Simulation summary

WC gives a (001)-oriented surface of marrite (AgPbAsS3) (10.9 Å film) (remark: doubtful: it includes the strain energy of another functional's geometry) a surface formation energy of 0.3 J/m².
r2SCAN+rVV10 gives a (100)-oriented surface of LaRuNiGa2 (space group P4/nmm) (8.7 Å film) a surface formation energy of 1.6 J/m².
DFT (r2SCAN) gives a (10-10)-oriented surface of Sc3AgIn2 (space group P-3m1) (8.5 Å film) a surface formation energy of 1.2 J/m².
r2SCAN+rVV10 gives a (0001)-oriented surface of Sc4Co2Cu (space group R-3m) (21.1 Å film) a surface formation energy of 1.3 J/m².
DFT (r2SCAN) gives a (11-20)-oriented surface of Hg2Zn2S3Te (space group P3m1) (10.1 Å film) a surface formation energy of 0.1 J/m².
BEEF-vdW gives a (110)-oriented surface of Zr4AgZn (space group P4/mmm) (6.9 Å film) (remark: doubtful: it includes the strain energy of another functional's geometry) a surface formation energy of 1.7 J/m².
N12 predicts that a (100)-oriented surface of CaPt2AlSi (space group P4/nmm) (8.3 Å film) (remark: doubtful: it includes the strain energy of another functional's geometry) has a surface formation energy of 1.3 J/m².
MACE-MPA-0 (machine-learned potential) predicts that a (10-11)-oriented surface of Ir3Cu2 (space group R-3m) (9.2 Å film) has a surface formation energy of 2.3 J/m².
DFT (r2SCAN) gives a (100)-oriented surface of CaAg2SnS4 (space group I-42m) (9.2 Å film) a surface formation energy of 0.7 J/m².
HISS predicts that a (110)-oriented surface of CoAgCu4 (space group P4mm) (7.3 Å film) (remark: doubtful: it includes the strain energy of another functional's geometry) has a surface formation energy of 1.1 J/m².
DFT-LDA gives a (11-20)-oriented surface of In3AlAs4 (space group P3m1) (10.5 Å film) (remark: doubtful: it includes the strain energy of another functional's geometry) a surface formation energy of 0.6 J/m².
PET-MAD-S 1.6 (machine-learned potential) predicts that a (11-20)-oriented surface of CaMg2S3 (space group P-3m1) (9.4 Å film) has a surface formation energy of 1.0 J/m².